clean W(100) surface, one impact of a neutral 25 eV He atom, incident along the normal, on a line that passes 0.90 Å from W at the top and 1.31 Å from W 1.5 Å below the top, slab at 0 K, at the moment of the greatest force on the projectile; RPBE on r2SCAN geometries (remark: not checked against measurements; one trajectory, not a mean); potential energy (relative to the slab at rest and the projectile far away): 20.37 eV
pristine (100) facet of MgO, one impact of a neutral 15 eV Ar atom, incident along the normal, aimed at a point 0.1 Å from the highest Mg atom, on a line that passes 0.10 Å from Mg at the top and 0.09 Å from O 2.1 Å below the top, slab at 0 K, at the moment of the greatest force on the projectile; PBEsol on r2SCAN geometries (remark: not checked against measurements; one trajectory, not a mean); potential energy (relative to the slab at rest and the projectile far away): 7.07 eV